Calculated properties

PET-OMat (a learned potential that was trained on PBE), at its own relaxed structure and not DFT's gives monoclinic AlBr₃ [No. 14] a formation energy of -1.13 eV per atom. Experimentally, it has a formation enthalpy of -527 kJ/mol (298 K).